DFT results

## Ni1 P3 Ru4 (P63mc)
r²SCAN results
incompressibility: 242 GPa

## Mn3NiP4 (Pm)
r²SCAN results
incompressibility: 112 GPa

## C11H12O6 (P-1)
r2SCAN+rVV10 results
incompressibility: 14 GPa

## Sb2 V3 (C2/m)
r²SCAN results
incompressibility: 61 GPa

## Co2 Ga3 Ru1 (P4/mmm)
r²SCAN results
incompressibility: 181 GPa

## Ru6 Y1 Zr5 (Cmmm)
r²SCAN results
incompressibility: 178 GPa

## Hf1 Ni1 P1 Ta1 (P21/m)
r²SCAN results
incompressibility: 209 GPa

## Pd2BiSb (P-6m2)
r²SCAN results
incompressibility: 107 GPa